Calculated properties

When HfZrCoSi2 (C2/m) is calculated with r2SCAN+rVV10, the average DOS within approximately ±0.4 eV of the Fermi level is 0.573 states/eV per atom. When GaAl4N2P3 (I-4m2) is calculated with r2SCAN, the a is 3.579 Å and the lattice constant c is 24.60 Å. When Hf2ZrNiPd3As4 (Cm) is calculated with optB88-vdW (remark: doubtful: it includes the strain energy of another functional's geometry), the enthalpy of formation is -0.63 eV per atom. We ran r2SCAN on a (001) film of NiAu (about 14 Å thick) (remark: doubtful) and found that its work function φ is 4.93 eV. When the (001) surface plane of Ti2ZnN (Cmcm) (6.2 Å film) is calculated with MS-B86bl, the average DOS within approximately ±0.2 eV of the Fermi level is 0.702 states/eV per atom. When B-site Ga (Ga_B) in W2B (I4/mcm) (1 in 8) is calculated with LDA, the average DOS within approximately ±0.4 eV of the Fermi level is 0.555 states/eV per atom. When ordered Hf0.5Ti0.5SiO4 (Imm2) is calculated with PBEsol, the calculated band-gap energy is 1.84 eV. When Cl substituting for O (site 4 of 4) in SrCaSn2O6 (Pmn21) (1 in 24) is calculated with r2SCAN, the ΔE_sub is 4.19 eV. When CuCo2Sn2 (Pmma) is calculated with HSE06 (remark: doubtful), the enthalpy of formation is -0.03 eV per atom. We ran r2SCAN+SOC on PdAsS (P213) and found that its average DOS within approximately ±0.4 eV of the Fermi level is 0.428 states/eV per atom. We ran HSE06 on Ni-site Ru (Ru_Ni) in ilmenite NiTiO3 (R-3) (1 in 8) (remark: not the ground state; doubtful) and found that its calculated largest spacing between adjacent energy levels near the Fermi level is 2.304 eV. We ran HSE06 on W2Ru2Cu3Ni (Fmmm) and found that its enthalpy of formation is 0.28 eV per atom.